Sc₂Mg₃Cd₃ (P4̄m2); r2SCAN meta-GGA; ΔHf: -0.22 eV per atom
LaMgIn (P-62m); r2SCAN meta-GGA; ΔHf: -0.54 eV per atom
U₂Zr₃SnSb₃ (P6₃/mcm); r2SCAN meta-GGA; ΔHf: -0.64 eV per atom
TaO(AsO₄) (Cc); r2SCAN meta-GGA; ΔHf: -2.21 eV per atom
LiCuS₄ (P2₁/c); r2SCAN meta-GGA; ΔHf: -0.41 eV per atom
YInSb2O8 (P-31m); HSE06 hybrid DFT; ΔHf: -1.96 eV per atom
Ba₂(O₂)F₂ (C2/m); r2SCAN meta-GGA; ΔHf: -3.12 eV per atom
NbO₂Br (P2₁/m); HSE06+D3; ΔHf: -2.17 eV per atom
Tl9SbTe3S3 (P1); r2SCAN+rVV10; ΔHf: -0.37 eV per atom
RhH (Fm3̄m); r2SCAN meta-GGA; ΔHf: 0.05 eV per atom
Zr₂AuIn (I4/mmm); DFT (PBEsol); ΔHf: -0.47 eV per atom
SbCO₂I₃ (P4/mmm); r2SCAN+rVV10; ΔHf: -0.67 eV per atom